Crystal  Symmetry  Case  Method  Remark  Result
As3GaIn4P2  P1  -  RS-DDH  -  calculated widest gap near the Fermi level 0.571 eV; calculated gap between filled and empty levels 0.571 eV
Cd4Zn2S5Te  P3m1  -  HSE06  -  calculated widest gap near the Fermi level 1.197 eV; calculated gap between filled and empty levels 1.197 eV
CdZn2Se3  -  neutral Zn-on-Cd antisite in a sheet, 36-atom cell  HSEsol  -  ionization energy 6.65 eV
titanium gallium nitride (Ti2GaN)  P6_3/mmc  substitutional In impurity at the Ti site (In_Ti), dopant: In, 2.78%  r²SCAN  -  density of states within about 0.4 eV of the Fermi level 0.417 states/eV per atom
intermetallic La4Ag3Cu  P4/mmm  -  GGA-PBEsol  -  elastic constant C33 71.04 GPa; elastic constant C44 24.50 GPa; Poisson's ratio (Hill average) 0.368; longitudinal speed of sound in a polycrystal 3.243 km/s; transverse speed of sound in a polycrystal 1.484 km/s; elastic Debye temperature 169.1 K
titanium nickel phosphide (TiNiP)  Pnma  (001) facet, 6.9-Å-thick slab  HSE06  doubtful: it includes the strain energy of another functional's geometry  surface energy 2.26 J/m2
Nb2S5SeW  Cm  freestanding sheet, 1-layer  r²SCAN  doubtful: it includes the strain energy of another functional's geometry  formation energy -1.06 eV/atom
hafnium zirconium carbide (Hf4ZrC4)  I4/m  substitutional Si impurity at the C site (Si_C), substitution level 1/16  r²SCAN  -  lattice constant a 7.460 Å; lattice constant c 4.661 Å; mean distance from the doped site to its 6 nearest neighbours 2.485 Å; change in volume per atom 2.651 %
intermetallic Sr2MgAu  -  film, in (110) orientation,, thickness: approx. 8 Å, indexing: ordered cell, substitution: Ag for outermost Au  LDA  -  work function 2.85 eV
4H-GaSe  -  substitutional Cd impurity at the Ga site (Cd_Ga) (site 2 of 4), dopant: Cd, 4.17%  r2SCAN+D3(BJ)  -  lattice constant a 3.780 Å; lattice constant c 31.78 Å; mean distance from the doped site to its 4 nearest neighbours 2.591 Å; change in volume per atom 0.049 %
In2PSb  I-42d  -  r²SCAN  -  elastic constant C33 78.14 GPa; elastic constant C44 37.42 GPa; Poisson's ratio (Hill average) 0.280; Vickers hardness (empirical estimate) 4.233 GPa; longitudinal speed of sound in a polycrystal 4.173 km/s; transverse speed of sound in a polycrystal 2.305 km/s
intermetallic Ir2Sn3(010) surface  C2/c  12.0-Å-thick slab  HSE06  -  density of states within about 0.2 eV of the Fermi level 0.292 states/eV per atom
palladium platinum germanide (PdPtGe)  P4/nmm  (100) facet, 9.6-Å-thick slab  MS-B86bl  doubtful: it includes the strain energy of another functional's geometry  surface energy 1.34 J/m2
MgCd7Te8  Fmm2  neutral Te vacancy (site 1 of 4), 32-atom cell, from the pure elements  HSE06  -  formation energy 2.98 eV
CrSnO4  I-4m2  (100) surface, 3.8 Å film  BEEF-vdW  doubtful: it includes the strain energy of another functional's geometry  surface energy 0.63 J/m2
intermetallic AuAg(10-11) surface  P-3m1  9.6-Å-thick slab  r2SCAN+rVV10+SOC  -  density of states within about 0.2 eV of the Fermi level 0.278 states/eV per atom